compound  case  theory  remark  standard ΔG at 25 °C [kJ mol⁻¹]
aqueous conversion of [CeF4(H2O)4] (dodecahedral, singlet) to [CeF4(H2O)3] (pentagonal bipyramidal, singlet)  water in the balanced reaction taken as liquid  LC-ωPBE-D3(BJ)/SMD//B3LYP-D4 with no outer waters  not checked against measurements  -12.2
aqueous conversion of [La(C4H4O6)(H2O)7]⁺ (capped square antiprismatic, singlet, ligand bound by 2 carboxyl O, protonated at alcohol O ×2) to [La(C4H4O6)(H2O)6]⁺ (tricapped trigonal prismatic, singlet, ligand bound by 2 alcohol OH and 1 carboxyl O, protonated at coordinated alcohol O ×2)  balanced by liquid water; ligand, in any protonation state: L-tartrate  PBE0-D3(BJ)/SMD//B3LYP-D4 with no outer waters  not checked against measurements  -1.9
aqueous conversion of [As(C6H4O2)(OH)4]⁻ (octahedral, singlet, ligand bound by 2 phenolic O) to [AsO2(C6H5O2)(OH)]⁻ (tetrahedral, singlet, ligand bound by 1 phenolic O, protonated at phenolic O)  balanced by liquid water; ligand, in any protonation state: catecholate  r2SCAN-D4/SMD//B3LYP-D4 with no outer waters  not checked against measurements  22.5
the aqueous conversion of [Hg(NH2OH)(H2O)5]²⁺ (distorted octahedral, singlet, ligand bound by 1 amine N, protonated at O on N) to [Hg(NH2OH)(H2O)3]²⁺ (tetrahedral, singlet, ligand bound by 1 amine N, protonated at O on N)  balanced by liquid water; ligand, in any protonation state: hydroxylamine  ωB97M-V/SMD//B3LYP-D4 with no outer waters  not checked against measurements  5.2
aqueous conversion of [TiO(CHO2)(OH)(H2O)3] (distorted octahedral, singlet, ligand bound by 1 carboxyl O) to [TiO(CHO2)(OH)(H2O)2] (square pyramidal, singlet, ligand bound by 1 carboxyl O)  balanced by liquid water; ligand, in any protonation state: formate  PBE0-D3(BJ)/SMD//B3LYP-D4 with no outer waters  not checked against measurements  -4.7
aqueous conversion of [Mn(NO3)(H2O)5]⁺ (octahedral, sextet, ligand bound by 1 O) to [Mn(NO3)(H2O)4]⁺ (octahedral, sextet, ligand bound by 2 O)  balanced by liquid water; ligand, in any protonation state: nitrate  ωB97M-V/SMD//B3LYP-D4 with no outer waters  not checked against measurements  -1.4
aqueous conversion of [Hg(OH)2(H2O)] (T-shaped, singlet) to [Hg(OH)2] (linear, singlet)  water in the balanced reaction taken as liquid  PBE0-D3(BJ)/SMD//B3LYP-D4 with no outer waters  not checked against measurements  -10.5
aqueous conversion of [Ru(HO2)(OH)(H2O)4]²⁺ (octahedral, triplet, ligand bound by 1 O, protonated at O) to [Ru(HO2)(OH)(H2O)4]²⁺ (octahedral, singlet, ligand bound by 1 O, protonated at O)  ligand, in any protonation state: peroxide  LC-ωPBE-D3(BJ)/SMD//B3LYP-D4 with no outer waters  not checked against measurements  15.6
aqueous conversion of [Ta(HCO3)(OH)4(H2O)] (distorted octahedral, singlet, ligand bound by 1 O, protonated at O) to [Ta(CO3)(OH)3(H2O)] (octahedral, singlet, ligand bound by 2 O)  balanced by liquid water; ligand, in any protonation state: carbonate  ωB97M-V/SMD//B3LYP-D4 with no outer waters  not checked against measurements  -7.3
the aqueous conversion of [MoO3(C3H2O4)(H2O)]²⁻ (distorted octahedral, singlet, ligand bound by 2 carboxyl O) to [MoO3(C3H2O4)]²⁻ (trigonal bipyramidal, singlet, ligand bound by 2 carboxyl O)  balanced by liquid water; ligand, in any protonation state: malonate  LC-ωPBE-D3(BJ)/SMD//B3LYP-D4 with no outer waters  not checked against measurements  -8.5
aqueous conversion of [Ni(C2H6O2)(H2O)4]²⁺ (octahedral, triplet, ligand bound by 2 alcohol OH, protonated at coordinated alcohol O ×2) to [Ni(C2H6O2)(H2O)5]²⁺ (octahedral, triplet, ligand bound by 1 alcohol OH, protonated at alcohol O and coordinated alcohol O)  balanced by liquid water; ligand, in any protonation state: ethylene glycol  r2SCAN-D4/SMD//B3LYP-D4 with no outer waters  not checked against measurements  6.2
the aqueous conversion of [Zr(C2O4)(H2O)6]²⁺ (dodecahedral, singlet, ligand bound by 2 carboxyl O) to [Zr(C2O4)(H2O)7]²⁺ (capped square antiprismatic, singlet, ligand bound by 2 carboxyl O)  balanced by liquid water; ligand, in any protonation state: oxalate  r2SCAN-D4/SMD//B3LYP-D4 with no outer waters  not checked against measurements  30.6
aqueous conversion of [Fe(C6H4O2)(H2O)4] (octahedral, quintet, ligand bound by 2 phenolic O) to [Fe(C6H4O2)(H2O)3] (trigonal bipyramidal, quintet, ligand bound by 2 phenolic O)  balanced by liquid water; ligand, in any protonation state: catecholate  PBE0-D3(BJ)/SMD//B3LYP-D4 with no outer waters  not checked against measurements  0.3
aqueous conversion of H2P2O7²⁻ (singlet, protonated at phosphoryl O ×2) to H2P2O7²⁻ (singlet, closed by a hydrogen bond from an acidic OH to another of its oxygens, protonated at phosphoryl O ×2)  ligand, in any protonation state: pyrophosphate  r2SCAN-D4/SMD//B3LYP-D4 with no outer waters  not checked against measurements  -15.2
aqueous conversion of [Hf(SO4)(H2O)7]²⁺ (square antiprismatic, singlet, ligand bound by 1 sulfuryl O) to [Hf(SO4)(H2O)6]²⁺ (dodecahedral, singlet, ligand bound by 2 sulfuryl O)  balanced by liquid water; ligand, in any protonation state: sulfate  PBE0-D3(BJ)/SMD//B3LYP-D4 with no outer waters  not checked against measurements  -11.0
aqueous conversion of [In(NH3)(OH)(H2O)4]²⁺ (octahedral, singlet) to [In(NH3)(OH)(H2O)5]²⁺ (pentagonal bipyramidal, singlet)  water in the balanced reaction taken as liquid  r2SCAN-D4/SMD//B3LYP-D4 with no outer waters  not checked against measurements  10.0
aqueous conversion of [Ga(C4H4O6)(H2O)4]⁺ (octahedral, singlet, ligand bound by 1 alcohol O and 1 carboxyl O, protonated at alcohol O and carboxyl O) to [Ga(C4H4O6)(H2O)3]⁺ (octahedral, singlet, ligand bound by 1 alcohol OH and 2 carboxyl O, protonated at alcohol O and coordinated alcohol O)  balanced by liquid water; ligand, in any protonation state: L-tartrate  PBE0-D3(BJ)/SMD//B3LYP-D4 with no outer waters  not checked against measurements  3.5
the aqueous conversion of [Mn(HPO4)(H2O)5] (octahedral, sextet, ligand bound by 1 phosphoryl O, protonated at phosphoryl O) to [Mn(HPO4)(H2O)4] (trigonal bipyramidal, sextet, ligand bound by 1 phosphoryl O, protonated at phosphoryl O)  balanced by liquid water; ligand, in any protonation state: phosphate  ωB97M-V/SMD//B3LYP-D4 with no outer waters  not checked against measurements  10.2
aqueous conversion of [WO2(C4H4O6)(OH)]⁻ (distorted octahedral, singlet, ligand bound by 1 alcohol O and 2 carboxyl O, protonated at alcohol O and carboxyl O) to [WO2(C4H4O6)(OH)]⁻ (trigonal bipyramidal, singlet, ligand bound by 1 alcohol O and 1 carboxyl O, protonated at alcohol O and carboxyl O)  ligand, in any protonation state: L-tartrate  r2SCAN-D4/SMD//B3LYP-D4 with no outer waters  not checked against measurements  3.3
aqueous conversion of [TiO(C2F3O2)(OH)(H2O)3] (distorted octahedral, singlet, ligand bound by 1 carboxyl O) to [TiO(C2F3O2)(OH)(H2O)2] (square pyramidal, singlet, ligand bound by 1 carboxyl O)  balanced by liquid water; ligand, in any protonation state: trifluoroacetate  ωB97M-V/SMD//B3LYP-D4 with no outer waters  not checked against measurements  2.8
aqueous conversion of [Mn(HO2)3(H2O)3]⁻ (distorted octahedral, sextet, ligand bound by 2 O and 1 OH, protonated at O ×2 and coordinated O) to [Mn(HO2)3(H2O)2]⁻ (trigonal bipyramidal, sextet, ligand bound by 3 O, protonated at O ×3)  balanced by liquid water; ligand, in any protonation state: peroxide  ωB97M-V/SMD//B3LYP-D4 with no outer waters  not checked against measurements  -9.2
aqueous conversion of [In(C3H2O4)2(H2O)2]⁻ (octahedral, singlet, ligand bound by 4 carboxyl O) to [In(C3H2O4)2(H2O)3]⁻ (octahedral, singlet, ligand bound by 3 carboxyl O)  balanced by liquid water; ligand, in any protonation state: malonate  r2SCAN-D4/SMD//B3LYP-D4 with no outer waters  not checked against measurements; a structure keeps a stray imaginary mode  17.2
the aqueous conversion of [Mn(NH2OH)(H2O)5]²⁺ (octahedral, sextet, ligand bound by 1 O on N, protonated at amine N) to [Mn(NH2OH)(H2O)5]²⁺ (octahedral, sextet, ligand bound by 1 O on NH, protonated at coordinated O on N)  ligand, in any protonation state: hydroxylamine  PBE0-D3(BJ)/SMD//B3LYP-D4 with no outer waters  not checked against measurements  11.7
aqueous conversion of C4H4O4 (singlet, protonated at carboxyl O ×2) to C4H4O4 (singlet, closed by a hydrogen bond from an acidic OH to another of its oxygens, protonated at carboxyl O ×2)  ligand, in any protonation state: maleate  ωB97M-V/SMD//B3LYP-D4 with no outer waters  not checked against measurements  3.7